HfZrCrN₃ [P3m1], neutral nitrogen vacancy defect (next to 3 Cr and 3 Hf), 36-atom cell, from the pure elements; DFT-PBE; E_form 2.0 eV
Mg₅Ge (101̄0) surface [R32], 6.3 Å film; DFT-PBEsol; DOS near EF (about ±0.2 eV) 0.446 states/eV per atom
ordered Cd₀.₅Zn₀.₅Te (112̄0) surface [R3m], 9.0 Å film; DFT-PBE; ionization potential (IP) 5.3 eV
Ge [Ia-3], (110) surface, 4.9 Å film, hydrogen-capped; PBEsol+D3(BJ) (remark: doubtful: it includes the strain energy of another functional's geometry); E_surf with the bulk solid and H₂ molecules as reference states 0.601 J/m²
rutile HfO₂; DFT-PBE; unit-cell edge length a 4.885 Å; lattice parameter c 3.241 Å; D_calc 9.041 g cm⁻³; mean nearest-neighbour distance 2.106 Å; smallest interatomic separation 2.106 Å [experiment: HfO2 (tetragonal, P42/nmc): density 10 g/cm³ (high-temperature form)]
rutile GeO₂ (100) surface, 4.4 Å film; DFT-HSE06; ionization potential (IP) 9.9 eV
fluorite-type LuH2 [Fm-3m]; optB88-vdW; DOS near EF (about ±0.4 eV) 0.198 states/eV per atom
ordered In₀.₁₂₅Ga₀.₁₂₅Al₀.₇₅As [Imm2]; PBE+D3 (remark: doubtful: it includes the strain energy of another functional's geometry); energy relative to the composition-weighted average of GaAl₃As₄ and InAl₃As₄ in their Amm2 forms 1.533 meV atom⁻¹
AgAuSn (100) surface [I4mm], 3.7 Å film; revPBE (remark: doubtful: it includes the strain energy of another functional's geometry); E_surf 0.6 J/m²
ordered Cd₀.₅Zn₀.₅O [P4̄m2]; MACE-MPA-0 (machine-learned potential); volume 15 Å³ per atom
In₂AlNP₂ [P3m1], neutral phosphorus-on-nitrogen antisite defect, 24-atom cell; DFT (LDA); computed highest occupied to lowest unoccupied eigenvalue gap 0.000 eV
Co2AgCu4 [C2/m], (100) surface, 15.8 Å film; vdW-DF-C09; DOS near EF (about ±0.2 eV) 0.786 states/eV per atom; spin polarization ratio near the Fermi energy -62.14 %; maximum site-projected spin moment 1.708 Bohr magnetons
Cd₂Al₅ (100) surface [I4/mmm], 5.9 Å film; PW91 (remark: doubtful: it includes the strain energy of another functional's geometry); E_surf 0.7 J/m²
Nb₂Se₃ (010) surface [P2₁/m], 3.4 Å film; DFT-PBE; mean nearest-neighbour distance 2.523 Å; distance between the top and bottom atomic planes of the slab 3.227 Å; smallest interatomic separation 2.488 Å
AuBi₂ (111) surface [Fm3̄m], 12.3 Å film; DFT-PBEsol (remark: doubtful: it includes the strain energy of another functional's geometry); E_surf 0.6 J/m²
rutile TiO₂; r2SCAN0; computed widest DOS gap near the Fermi level EF 4.419 eV; computed highest occupied to lowest unoccupied eigenvalue gap 4.419 eV [experiment: band gap 3.0 eV (rutile, bulk)]